According to MACE-MPA-0 (machine-learned potential), AlGa$_{2}$Sc$_{2}$N$_{5}$ (R3m) has an elastic constant C44 of 90.91 GPa, a Poisson's ratio (Hill average) of 0.290, a longitudinal speed of sound in a polycrystal of 8.164 km/s, a transverse speed of sound in a polycrystal of 4.443 km/s and an elastic Debye temperature of 680.9 K.
According to TPSS, SnCuAg$_{2}$ (Pmn2$_{1}$) has a density of states within about 0.2 eV of the Fermi level of 0.252 states/eV per atom.